Q: What does r²SCAN give for orthorhombic In3Gd3Si (Imm2, no. 44)?
A: The formation energy per atom is -0.55 eV per atom.